First-principles data

monolayer InSe on NbS2 was studied in r²SCAN+rVV10, where its unrelaxed work of separation equals 0.259 J/m², its spacing equals 3.27 Å, its work function of the contact equals 6.29 eV and its change of vacuum level on adding the sheet equals -0.422 eV.
Within r²SCAN+rVV10 with HSE06 band edges, a hexagonal Cr$_2$AlC(0001)/monoclinic Ta$_2$O$_5$(100) stack (remark: this method failed a lab check: a barrier's change between two metals on one substrate) is found to have an electron barrier of 0.442 eV and a hole barrier of 4.24 eV.
Within r²SCAN+rVV10 with HSE06 band edges, cubic SrTiO$_3$(100) covered by cubic BaO(100), fit 2 is found to have a valence offset (film less substrate) of 0.447 eV and a conduction offset (film less substrate) of 0.339 eV.
Within r²SCAN+rVV10, the NaCl-type KI(100)/monoclinic ScTaO$_4$(010) interface is found to have a work of separation of 0.655 J/m², a shortest distance across of 2.81 Å and an interface dipole of -0.714 eV.
Within r²SCAN+rVV10, Fm-3m LiF(100) on I4/m Ba2CaWO6(110) is found to have a work of separation of 0.553 J/m², a shortest distance across of 1.88 Å and an interface dipole of 0.636 eV.
Within r²SCAN+rVV10 with HSE06 band edges, hexagonal PrBr$_3$(10$\bar{1}$0) covered by hexagonal BeO(10$\bar{1}$0) (remark: 4f levels left out) is found to have a valence offset (film less substrate) of -0.530 eV and a conduction offset (film less substrate) of 4.75 eV.
the Rh(001)–La$_2$SiO$_5$(100) interface was studied in r²SCAN+rVV10 (remark: this method failed a lab check: a work of adhesion's change between two substrates), where its work of separation equals 1.52 J/m², its work of adhesion (at most twice the metal's surface energy) equals 1.52 J/m² and its contact angle equals 120 degrees.
ZrS$_2$/WSi$_2$N$_4$ bilayer was studied in r²SCAN+rVV10 with HSE06 band edges (remark: unreliable, as it has next to no gap; this method failed a lab check: barrier for holes), where its hole barrier from the lower sheet into the upper equals 1.34 eV.
Within r²SCAN+rVV10, the body-centered cubic Mo(110)/zircon-type HfSiO$_4$(110) interface is found to have a shortest distance across of 2.10 Å and an interface dipole of 0.126 eV.
TiO$_2$(100) [P4$_2$/mnm] covered by rock-salt NiO(100) was studied in r²SCAN+rVV10 with HSE06 band edges, where its valence offset (film less substrate) equals 0.754 eV and its conduction offset (film less substrate) equals 2.01 eV.
Within r²SCAN+rVV10, the hexagonal Ti(0001)/tetragonal CuAlSe$_2$(103) interface is found to have a shortest distance across of 2.50 Å and an interface dipole of 0.269 eV.
Within r²SCAN+rVV10 with HSE06 band edges, corundum-type Cr$_2$O$_3$(01$\bar{1}$2) covered by rhombohedral NaBiO$_3$(0001) is found to have a valence offset (film less substrate) of -1.39 eV and a conduction offset (film less substrate) of -3.30 eV.
Within DFT-r2SCAN, Zr$_5$Si$_3$O (P6$_3$/mcm, no. 193) is found to have a formation energy of -1.39 eV/atom.
F-43m InP(110) on F-43m SiC(110) was studied in r²SCAN+rVV10, where its work of separation equals 1.87 J/m², its shortest distance across equals 2.24 Å and its interface dipole equals -0.375 eV.
monoclinic HfO$_2$(11$\bar{1}$) covered by cubic RbCl(100) was studied in r²SCAN+rVV10 with HSE06 band edges, where its valence offset (film less substrate) equals -0.200 eV and its conduction offset (film less substrate) equals 0.427 eV.
Within r²SCAN+rVV10, the Cu$_3$Au(111)–Ga-terminated Ti$_2$GaC(0001) interface is found to have a work of separation of 2.81 J/m², a work of adhesion (at most twice the metal's surface energy) of 2.81 J/m², a contact angle of 43.6 degrees and a spacing of 1.98 Å.
the orthorhombic YGe$_3$(001)/trigonal CaMg$_2$Sb$_2$(0001) interface was studied in r²SCAN+rVV10 (remark: this method failed a lab check: work of separation), where its work of separation equals 0.996 J/m².
P4/nmm WO3(001) on P-31m CaSb2O6(10-12) was studied in r²SCAN+rVV10, where its work of separation equals 0.651 J/m², its shortest distance across equals 2.11 Å and its interface dipole equals -0.343 eV.
the Mo(110)–Sc$_2$Si$_2$O$_7$(110) interface was studied in r²SCAN+rVV10 (remark: this method failed a lab check: a work of adhesion's change between two substrates), where its work of separation equals 1.43 J/m², its work of adhesion (at most twice the metal's surface energy) equals 1.43 J/m² and its contact angle equals 125 degrees.
the W(110)–Mo$_2$N(101) interface was studied in r²SCAN+rVV10, where its work of separation equals 4.76 J/m², its work of adhesion (at most twice the metal's surface energy) equals 4.76 J/m², its contact angle equals 77.5 degrees and its spacing equals 1.39 Å.
Within r²SCAN+rVV10 with HSE06 band edges, R-3 BaSnF6(10-10) on Pna21 CdP2(100) is found to have a valence offset (film less substrate) of -6.28 eV and a conduction offset (film less substrate) of -0.643 eV.
the cubic KCl(100)/cubic CaTe(100) interface was studied in r²SCAN+rVV10, where its work of separation equals 0.548 J/m², its shortest distance across equals 3.01 Å and its interface dipole equals -1.79 eV.
PdSn5O12 (P2/m) was studied in DFT-r2SCAN, where its shear modulus equals 95 GPa and its Young's modulus equals 248 GPa.
Within DFT-r2SCAN, Mg(BF$_4$)$_2$ (P4/nnc, no. 126) is found to have a shear modulus of 18 GPa and a Young's modulus of 47 GPa.
Within DFT-r2SCAN, Na on a BeTe(001) substrate is found to have an interface energy of -1.80 J/m².
orthorhombic RbO(001) covered by cubic CsF(110) was studied in r²SCAN+rVV10 with HSE06 band edges, where its valence offset (film less substrate) equals -4.02 eV and its conduction offset (film less substrate) equals -0.169 eV.
the orthorhombic BiVO$_4$(010)/hexagonal ZnO(10$\bar{1}$0) interface was studied in r²SCAN+rVV10, where its work of separation equals 0.946 J/m², its shortest distance across equals 2.05 Å and its interface dipole equals 0.399 eV.
Within r²SCAN+rVV10, Fm-3m BaF2(110) on I-42d AgAlSe2(101), fit 2 is found to have a work of separation of 0.627 J/m², a shortest distance across of 1.73 Å and an interface dipole of -1.84 eV.
Pnma SnS(100) on Pnma GeSe(100) was studied in r²SCAN+rVV10 with HSE06 band edges, where its valence offset (film less substrate) equals 0.176 eV and its conduction offset (film less substrate) equals 0.0735 eV.
an orthorhombic AuSn$_4$(001)/cubic CeO$_2$(111) stack was studied in r²SCAN+rVV10 with HSE06 band edges (remark: this method failed a lab check: a barrier's change between two metals on one substrate), where its electron barrier equals 0.763 eV and its hole barrier equals 2.71 eV.
Within DFT-r2SCAN, TlCuTiTe3 (Cmcm) is found to have a volume of 27.3 Å³/atom.
PbCd$_7$Te$_8$ (F$\bar{4}$3m, no. 216) was studied in r²SCAN+rVV10, where its formation energy equals -0.45 eV/atom.